DFT results

## GdCu2InO4 [P-3m1], 155Gd Mössbauer spectrum
r2SCAN meta-GGA results
isomer shift δ at the Gd site referred to a source embedded in SmPd3: 0.49 mm/s
Mössbauer quadrupole coupling of gadolinium: 7.80 mm/s
V_zz at the Gd nucleus: 17.7 ×10²¹ V/m²
Gd quadrupolar asymmetry parameter η_Q: 0.00

## tetragonal Y2PdZn3Ga4 [P-4m2]
r2SCAN meta-GGA results
worst-axis ρ_0λ: 15.4 ×10⁻¹⁶ Ω m²

## C8H16HgMnN12S8 [I-4]
r2SCAN+rVV10 results
conduction-band density-of-states effective mass: 5.7 m_e
effective conduction band density of states (300 K): 3.4e+20 per cm³
ΔE to next CB (same spin): 0.41 eV
energy distance to the bottom of the conduction band of opposite spin: 0.01 eV
m_h*: 37 m_e
effective hole mass for density of states calculations: 7.5 m_e

## orthorhombic SrMgAuZn2 [Imm2]
r2SCAN meta-GGA results
reflectance at 450 nm: 61 %
reflectance at 550 nm: 73 %
reflectance at 633 nm: 81 %
reflectance at 650 nm: 81 %